formula, symmetry, system, method, surface energy γ [J/m²]
(001)-oriented pyrite-type FeTe₂ surface, -, 15.4 Å thick, DFT (LDA), 1.07
Ag7Cu3, P4mm, "(110) surface, 8.0 Å film", EAM (force field), 1.10